Computed values

| Crystal | Symmetry | System | Functional | Remark | Result |
|---|---|---|---|---|---|
| (111) surface of β-PbF₂ | - | reaction Pb* + F* + HCOOH(g) → Pb(HCOO)* + HF(g) at a top Pb atom (originally bonded to 7 F), 1.35 nm² surface cell | r2SCAN+rVV10 | not checked against measurements; may include a rearrangement of the surface | reaction energy of the ligand's uptake -0.08 eV |
| cubic diamond (carbon) | - | O–Sn defect pair (O_C–Sn_C), charge state 0, Cs symmetry | PBEsol at r2SCAN's lattice | - | average distance between the defect O atom and 2 neighboring C atoms 1.397 Å |
| hydroxylated monoclinic HfO2(-111), with 2.3 terminal OH and 2.3 bridging OH per nm² | - | reaction O-ZrCl3* + H2O → O-ZrCl2(OH)* + HCl (co-reactant's ligand exchange; following O-H* + ZrCl4 → O-ZrCl3* + HCl; the grafted Zr is bonded to two O and one OH of the surface), 1.31 nm² cell | r2SCAN+rVV10 | - | newly formed Zr–O bond distance in the final state 1.92 Å |
| reaction 5 HfN(s) + Hf(N(CH3)2)3Cp(g) → 2 Hf3N4(s) + 21/4 C(s) + 23/4 CH4(g) | - | - | r2SCAN+rVV10//rev-vdW-DF2 | this method missed its lab check, putting depositions too far uphill | reaction energy (electronic) -7.93 eV; reaction free energy ΔG(T = 200 °C, p_i = 1 bar for each gas) -10.89 eV; reaction free energy ΔG(T = 300 °C, p_i = 1 bar for each gas) -11.41 eV; reaction free energy ΔG(T = 400 °C, p_i = 1 bar for each gas) -11.92 eV |
| zinc-blende GaP | F-43m | Cl on P's site, neutral, Cl relaxed off the site, 1e20 defects/cm³ | r2SCAN + T-matrix and Boltzmann transport | this method missed its lab check; rough, as an atom is too loosely held to be harmonic | phononic thermal conductivity k_ph at 200 K 32.8 W/m·K; phononic thermal conductivity k_ph at 400 K 19.5 W/m·K; phononic thermal conductivity k_ph at 600 K 14.5 W/m·K |
| β-Ga2O3 | C2/m | Ca on Ga's site next to Mg on Ga's site, in its lowest form at each charge | HSEsol | the pair may not be bound; not checked against measurements | defect relaxation volume in charge state -1 at E_F = E_VBM 16.3 Å3; defect relaxation volume in charge state -1 at E_F = E_CBM 9.1 Å3 |
| amorphous In-Ga-Zn oxide (In:Ga:Zn = 2:1:2) | - | In atom (bonded to 6 O; to 5 O without the defect; 3.65 Å from the defect) at an O vacancy (charge +2; the missing O was bonded to 1 In and 3 Zn; nearest metals Zn at 1.9 Å, Zn at 2.4 Å, Zn at 2.4 Å, In at 2.6 Å and Zn at 3.1 Å) | LAK on r2SCAN geometries | such values missed their lab check, which had only other elements; a learned potential made the glass | indium-115 quadrupolar coupling C_Q -335 MHz |
| adsorbate-free Ge(100) with buckled Ge-Ge dimers in a p(2×2) arrangement | - | surface Ge atom (bonded to 3 Ge, and to Hf of the adsorbate; 0.2 Å below the adsorbate-free surface's top heavy atom; one of 2 alike) beside intact adsorbed Hf(NMe2)4, surface coverage 0.78 nm⁻² | r2SCAN+rVV10 | - | d_min(Ge–Ge) 2.47 Å; Ge-Ge bond length (max) 2.53 Å; Ge–Hf bond length to the adsorbate 3.12 Å |